First-principles data

When a substitutional Y impurity at the Al site next to a substitutional Ca impurity at the Al site in aluminum nitride (charge +1, spin 1, about Cs symmetry, nucleus: N with 4 Al at 1.85 to 1.90 Å, 2.79 Å from the atom with the most spin, mean of 2 alike) is calculated with HSE06 hybrid DFT, the principal ¹⁴N hyperfine value (smallest in size) is 0.16 MHz, the principal ¹⁴N hyperfine value (middle in size) is 0.18 MHz, the principal ¹⁴N hyperfine value (largest in size) is 5.57 MHz and the core-polarization part of the isotropic ¹⁴N hyperfine coupling is -1.71 MHz.